Calculated properties

- Ga2AgPt2 (space group No. 127), neutral platinum vacancy, 30-atom cell: DFT (r2SCAN) mean outward shift of the defect site's first shell of neighbours -0.084 Å, largest shift of a host atom 0.192 Å
- PtPd3Bi8 (space group R-3), (0001) surface, 11.7 Å film: hybrid DFT (HSE06) calculated band gap 0.00 eV
- GaBiO3 (space group No. 54), zirconium substituting for bismuth, 1 in 8: DFT (PBEsol) net spin moment of the cell 1 μB, largest spin moment on one atom 0.101 μB
- Al2FeSc (space group No. 123), neutral scandium antisite on the aluminum site, 32-atom cell, from the pure elements: DFT (PBEsol) formation energy 0.65 eV
- Mg9Zr3Zn2Cu22 (space group Cm), close pair: DFT (r2SCAN) shortest distance between the two Zn atoms 2.542 Å
- Co2Fe (space group No. 164), ruthenium substituting for iron, 1 in 12: DFT (r2SCAN) density of states within about 0.4 eV of the Fermi level 0.745 states/eV per atom, spin polarisation near the Fermi level -63.50 %, net spin moment of the cell 78.65 μB, largest spin moment on one atom 3.021 μB
- Ta2Se3Te (space group No. 187), arsenic substituting for selenium (site 3 of 3), 1 in 18: rev-vdW-DF2 substitution energy 1.62 eV
- Ni4TiZrHfAs3P (space group No. 6): SevenNet-0 (machine-learned potential) volume 15.4 Å³ per atom
- CaLaZnIn (space group F-43m), (110) surface, 5.3 Å film: HISS calculated band gap 0.00 eV
- (001)-oriented BiFeSc4 surface (space group No. 15), 5.2 Å film: r2SCAN+SOC work function 3.12 eV
- SrLa5Au6 (space group Cmmm), (010) surface, 7.9 Å film: DFT (r2SCAN) mean distance to the nearest neighbour 3.155 Å, distance between the film's outermost nuclei 5.449 Å, shortest distance between two atoms 3.096 Å
- Zn4S3Se (space group Pmc21), Ga substituting for Zn (site 2 of 4), 1 in 16: DFT (PBEsol) substitution energy 1.50 eV
- ZrWN (space group P4/nmm), neutral N vacancy, 24-atom cell: DFT (r2SCAN) density of states within about 0.4 eV of the Fermi level 0.725 states/eV per atom
- Pt2NiCo5Fe6 (space group No. 38): DFT (r2SCAN) calculated band gap 0.00 eV
- ZnAg8Au2, (001) surface slab, about 12 Å thick (on the ordered crystal's own axes): hybrid DFT (HSE06) work function 4.19 eV
- BaHOCl (space group No. 62): DFT (r2SCAN) shortest distance between two atoms 0.970 Å